Computed values

According to HSE06+D3(BJ), a near-interface O dangling-bond defect (O bonded to two Al) with additional H in a-Al2O3/monolayer WSe2 (depth in a-Al2O3 = 1.3 Å, relative to interface 1) (remark: one site in one model; a lower structure may be missing; not checked against measurements) has a passivation reaction energy (negative if exothermic) exchanging atoms with H2 molecules (Fermi level at mid-gap of monolayer WSe2) of -1.01 eV.
According to HSE06 hybrid DFT, a Si dangling bond (backed by three O) with added H near the interface of SiO2 on Si0.75Ge0.25(001) strained to Si (depth in a-SiO2 = 3.6 Å, relative to interface 2) (remark: one site in one model; a lower structure may be missing; this method missed its lab check) has a passivation reaction energy (negative if exothermic) exchanging atoms with H2 molecules (Fermi level at mid-gap of Si0.75Ge0.25) of -1.97 eV.
According to r2SCAN meta-GGA, a near-interface V_O–H defect in the m-HfO2(001)/a-SiO2 stack (0.7 Å from interface 1 in m-HfO2) (remark: one site in one model; the defect moves or rebonds away from this site; the passivant doesn't stay bonded at the defect; includes a wider rearrangement of the stack; its depth differs with its charge; not checked against measurements) has a passivation reaction energy (negative if exothermic) exchanging atoms with H2 molecules (Fermi level at mid-gap of monoclinic HfO2) of -0.01 eV.
At the HSE06 hybrid DFT level, Fe on In's site with added H near the interface of amorphous HfO2 on amorphous In2O3 (3.0 Å into the amorphous In2O3 from interface 1) (remark: one site in one model; includes a wider rearrangement of the stack; not checked against measurements) shows a passivation reaction energy (negative if exothermic) exchanging atoms with H2 molecules (Fermi level at mid-gap of amorphous In2O3) of -2.40 eV.
According to r2SCAN+rVV10, an S vacancy with added H near the interface of amorphous SiO2 on monolayer MoS2 (located in the single layer of MoS2, 1.5 Å off interface #1) (remark: one site in one model; not checked against measurements) has a passivation reaction energy (negative if exothermic) exchanging atoms with H2 molecules (Fermi level at mid-gap of monolayer MoS2) of -0.37 eV.
At the HSE06 hybrid DFT level, P on Si's site with added H near the interface of nitrided SiO2 on the polar faces of 4H-SiC (5.8 Å into the 4H-SiC from interface 1, the Si face, (0001), of 4H-SiC against nitrided SiO2) (remark: one site in one model; not checked against measurements) shows a passivation reaction energy (negative if exothermic) exchanging atoms with H2 molecules (Fermi level at mid-gap of 4H-SiC) of 2.13 eV.
According to HISS, an O vacancy with added 2 H near the interface of Hf0.5Zr0.5O2/SiO2 on Si(001) (0.1 Å into the amorphous Hf0.5Zr0.5O2 from interface 2, the first interface of SiO2 with Hf0.5Zr0.5O2) (remark: one site in one model; the defect moves or rebonds away from this site; includes a wider rearrangement of the stack; a lower state of another sort isn't counted; a lower structure may be missing; not checked against measurements) has a passivation reaction energy (negative if exothermic) exchanging atoms with H2 molecules (Fermi level at mid-gap of Si) of -0.68 eV.